Q: What does r²SCAN+rVV10 give for a Sn atom (in Cl3Sn; bonded to 3 Cl, and to 3 O of the surface) of reacted SnCl4 (split into Cl3Sn (on Al and O) and Cl (on Al)) on bare α-Al2O3(0001) (coverage 0.73 per nm²) (remark: other products may be lower)?
A: The bond length Sn-Cl is 2.45 Å, the bond length Sn-O (to the surface) is 2.06 Å and the height above the adsorbate-free surface's top heavy atom is 1.4 Å.